Na5InO4 (Pmmn), (010) surface, 7.6 Å film
functional: HISS
theoretical smallest direct gap: 3.275 eV

Ba2 Bi2 Zn1(100) slab (Cmc2₁, orthorhombic), slab thickness = 7.3 Å
functional: r2SCAN meta-GGA
theoretical smallest direct gap: 0.734 eV

zinc monoselenide(11-20) slab (R3m, rhombohedral), slab thickness = 4.0 Å
functional: HSE06 hybrid DFT
theoretical smallest direct gap: 3.635 eV
measured: bulk ZnSe (F-43m): band gap = 2.8 eV (0 K)

Br3 Rb2 Tl1(001) slab (Immm, orthorhombic), slab thickness = 21.5 Å
functional: HSE06 hybrid DFT
theoretical smallest direct gap: 4.579 eV